DFT results

Sc5InN6 (scandium indium nitride) (#12) by PBE → theoretical band gap Eg 0.54 eV
YInAlN3 (yttrium indium aluminum nitride) (#156), (0001) biaxial strain, ε∥ = -3%, ε⊥ = 0 by B3LYP → theoretical band gap Eg 2.99 eV
CoTiNi2Ge4 (cobalt titanium nickel germanide) (#6), (100) plane strained biaxially by +1% by PBE → theoretical band gap Eg 0.00 eV
LuFe4P12 (lutetium iron phosphide) (#204) by RPBE → theoretical band gap Eg 0.00 eV